Computed values

PET-MAD-S 1.6 (machine-learned potential) gives In5N2PSbAs (Cm) an E_form of -0.1 eV per atom.